hybrid DFT (HSE06) run on Ti2BiSb3 in Fmm2, no. 42 (remark: doubtful: it includes the strain energy of another functional's geometry) finished: enthalpy of formation = -0.39 eV atom⁻¹
DFT (r2SCAN) run on In2Ga2N2AsSb in C2 finished: enthalpy of formation = -0.13 eV atom⁻¹
DFT (r2SCAN) run on CrGa2 in P6/mmm, no. 191 finished: enthalpy of formation = 0.08 eV atom⁻¹
PBEsol+D3(BJ) run on SnTeSe in P3m1, no. 156 (remark: doubtful: it includes the strain energy of another functional's geometry) finished: enthalpy of formation = -0.20 eV atom⁻¹
vdW-DF2 run on Ca2RuPdZn in Imm2 (remark: doubtful: it includes the strain energy of another functional's geometry) finished: enthalpy of formation = -0.54 eV atom⁻¹
SCAN+rVV10 run on NbMoSe4 in Cmm2, no. 35 finished: enthalpy of formation = -0.79 eV atom⁻¹
HSE06+D3(BJ) run on Ga4S2Se3Te in Pm, no. 6 (remark: doubtful: it includes the strain energy of another functional's geometry) finished: enthalpy of formation = -0.56 eV atom⁻¹
SCAN run on AgInTe2 in I-42d (remark: doubtful: it includes the strain energy of another functional's geometry) finished: enthalpy of formation = -0.31 eV atom⁻¹ [observed: formation enthalpy = -123 kJ/mol]
DFT (LDA) run on V2TaNbO8 in Cmm2, no. 35, moments aligned ferromagnetically (remark: doubtful: it includes the strain energy of another functional's geometry) finished: enthalpy of formation = -2.88 eV atom⁻¹
DFT (r2SCAN) run on ZrGaSn2 in I4/mmm, no. 139 finished: enthalpy of formation = -0.20 eV atom⁻¹
GAM run on In2Al2NAs3 in P3m1, no. 156 finished: enthalpy of formation = 0.26 eV atom⁻¹
DFT (PBEsol) run on Sc8MnCu2 in C2/m finished: enthalpy of formation = -0.10 eV atom⁻¹
DFT (PBEsol) run on ZnTiO3 in R-3, R-3 order with 38% unlike pairs finished: enthalpy of formation = -2.46 eV atom⁻¹
PET-OMAD-S (machine-learned potential) run on In5Al2N3P4 in R3m, no. 160 finished: enthalpy of formation = -0.12 eV atom⁻¹
DFT (LDA) run on W2NbAl5 in I4/mmm, no. 139 finished: enthalpy of formation = -0.13 eV atom⁻¹
hybrid DFT (HSE06) run on RbNa2Au3BiP in R3m, no. 160 finished: enthalpy of formation = -0.40 eV atom⁻¹